Calculated properties

monoclinic C2H4N2Se2 [P21/c, monoclinic] by r²SCAN+D3(BJ) (remark: doubtful) => hole mass (harmonic mean over directions) 1.279 m_e
orthorhombic C3H5As3O8 [Cmc21, orthorhombic] by r²SCAN+D3(BJ) => hole mass (harmonic mean over directions) 2.010 m_e
triclinic C10H4Cl2N2S [P-1, triclinic] by r2SCAN => hole mass (harmonic mean over directions) 2.005 m_e
rhombohedral Rh4Sb4SeS3 [R3, rhombohedral], +3% biaxial strain parallel to (0001) by PBEsol => hole mass (harmonic mean over directions) 0.380 m_e, energy relative to the unstrained cell 23.42 meV/atom, mean in-plane stress, positive in tension 6.561 GPa
tetragonal SrCu2O2 [I41/amd, tetragonal] by HLE16 => hole mass (harmonic mean over directions) 1.337 m_e
trigonal Pb3Zn3Se4Te2 [P3m1, trigonal] by r2SCAN => hole mass (harmonic mean over directions) 0.333 m_e
Cs3Rb2AuBiSb [R3m] by HSE06 (remark: doubtful) => hole mass (harmonic mean over directions) 0.997 m_e
C10H4Cl2N4S4 [P21/c] by rVV10 => hole mass (harmonic mean over directions) 0.930 m_e